{"compound": "BiSb₅S₄Te₅", "space_group": "P1", "system": "neutral Sb vacancy (site 3 of 5), 30-atom supercell, elemental reference states", "method": "optB88-vdW", "remark": "doubtful: it includes the strain energy of another functional's geometry", "defect formation energy [eV]": 1.84}
{"compound": "In₄SbP₃", "space_group": "P4̄3m", "system": "neutral P-on-Sb antisite defect, 32-atom supercell, elemental reference states", "method": "DFT-PBE", "remark": "doubtful: it includes the strain energy of another functional's geometry", "defect formation energy [eV]": -0.89}